formula	space group	system	method	remark	surface energy [J/m2]
CuAuAs2Te2	#9	(110) surface	DFT-r2SCAN	-	0.2
SiS2	#82	(110) surface	DFT-r2SCAN	-	0.2
Sc2Pt2GeTe	#122	(103) surface	DFT-r2SCAN	-	1.3
ZnPtO2	#115	(203) surface	DFT-r2SCAN	-	1.3
Ba4CaSb3O12	#229	(210) surface	DFT-r2SCAN	-	0.8
Cs3Bi2V3O12	#9	(31-2) surface	DFT-r2SCAN	-	0.4
Sc2BiTe	#57	(100) surface	r2SCAN+rVV10	-	0.9
RbBaSb	#62	(110) surface	DFT-r2SCAN	-	0.3
CuAlTe2	P-4m2	(112) surface	DFT-r2SCAN	-	0.4
Y2ZrN3	#12	(131) surface	DFT-r2SCAN	-	1.3
Cu2VTe2	#164	(01-11) surface	r2SCAN+rVV10	may be polar	0.6
AgScS2	#62	(201) surface	DFT-r2SCAN	-	0.7
BaIn2Se4	#70	(112) surface	DFT-r2SCAN	perhaps lowered by a distortion	0.3
TiRuTe	F-43m	(110) surface	r2SCAN+rVV10	-	1.6
Ag2ZnSiTe4	#82	(100) surface	DFT-r2SCAN	perhaps lowered by a distortion	0.3
NbO2	#141	(101) surface	DFT-r2SCAN	-	0.9